DFT (PBEsol) gives AgMg2GaO4 (No. 121) a computed smallest direct gap of 1.272 eV. DFT (PBEsol) gives YPdCu2 (No. 225) a V/N of 16.0 Å³ per atom.